* bare TiN(100), reaction Ru(EtCp)2 → C14H17Ru* + H* (by C-H scission, on the surface's metal atoms; Ru(EtCp)2 = bis(ethylcyclopentadienyl)ruthenium) at a full inhibitor layer of (dimethylamino)dimethyl(octyl)silane (bound by SiMe2(nOct)(NMe2) → SiC12H28N* + ½ H2; 1.1 per nm²), less one molecule per cell,, 1.78 nm² cell: r2SCAN+rVV10 (remark: its electronic state is in doubt) Bader charge of the reacting Ti atom at the transition state 1.87 e, Bader charge of the reacting C atom at the transition state -0.35 e, Bader charge of the reacting H atom at the transition state -0.20 e